Computed values

Zn2LaBiO6 (R-3), +3.6% shear strain between [11-20] and [1-100] by HSE06 => electron effective mass m* 0.45 m₀